Calculated properties

At the r²SCAN level, an O atom (bonded to 2 In and 2 Ga; 2.99 Å from the defect) at an O vacancy holding two H (charge +2; as one H on metal and a hydroxyl; the missing O was bonded to 3 In and 1 Zn; nearest metals In at 2.0 Å, In at 2.3 Å, In at 2.4 Å, Zn at 2.4 Å and Zn at 3.0 Å) in InGaZnO4 with an amorphous structure (remark: such values missed their lab check; a learned potential made the glass; the sign means little, as η is near 1) shows a ¹⁷O QCC (C_Q) of 2.04 MHz and an asymmetry parameter η of the electric field gradient tensor of 0.94.
At the r²SCAN level, an O atom (bonded to 2 In and 2 Zn at 1.95 to 2.49 Å) in amorphous In-Zn oxide (In:Zn = 1:1) (defect-free, quenched sample 4) (remark: such values missed their lab check; a learned potential made the glass) shows a ¹⁷O QCC (C_Q) of -2.98 MHz and an asymmetry parameter η of the electric field gradient tensor of 0.82.